Simulation summary

crystal & symmetry & method & remark & enthalpy of formation [eV/atom] \\
\hline
Pd6Ag2B & Fm-3m & r2SCAN+SOC & doubtful: it includes the strain energy of another functional's geometry & -0.19 \\